Within r2SCAN, Hf2V3Rh (R-3m) (-0.5% (0001) biaxial strain) is found to have a lattice constant a of 5.107 Å, a unit cell dimension c of 12.78 Å, a mass density of 10.58 g/cm³, a mean nearest-neighbour (NN) spacing of 2.707 Å, a distance from hafnium to the closest atom in its first coordination shell of 2.996 Å and a distance from hafnium to the furthest atom in its first coordination sphere of 3.192 Å.